{"compound": "orthorhombic AlFeF5", "space_group": "Immm, No. 71", "method": "DFT (PBE)", "magnetic moment [μB/atom]": 0.00}
{"compound": "TiFe2Be", "space_group": "Fm-3m", "method": "DFT (r2SCAN)", "calculated band gap [eV]": 0.00}
{"compound": "cubic NiMgP", "space_group": "P2_13, No. 198", "method": "DFT (r2SCAN)", "magnetic moment [μB/atom]": 0.00}
{"compound": "monoclinic MnLi2SiO4", "space_group": "P2_1, No. 4", "method": "r²SCAN+U", "largest atomic moment [μB]": 4.03, "magnetisation [T]": 0.00, "lead of parallel spins over the best other order [meV per magnetic atom]": -26}